First-principles data

Formula, Space group, Theory, Volume [Å³/atom]
Ag₂CuSbTe₄, I4̄2m, PET-OMat-S (machine-learned potential), 32.0
cubic perovskite MgTlF₃, -, GGA-PBEsol, 13.5